{"formula": "P2Cl4 (diphosphorus tetrachloride)", "sg": "#14", "case": "(11-2) slab", "xc": "r²SCAN+rVV10", "surface energy σ [J m⁻²]": 0.13}